a slab model of the monoclinic Hf0.5Zr0.5O2 (001) surface (P21/c, free-standing, 8 cation layers) (Hf and Zr in alternate planes, with 2 × (O replaced by 2 F) on each face per 27 Å² cell) was studied in r2SCAN+rVV10 (remark: not checked against measurements), where its relaxation of the metal-layer spacing d_7,8 compared with the bulk crystal (first layer on the side with the higher vacuum energy level) equals 1.0 %.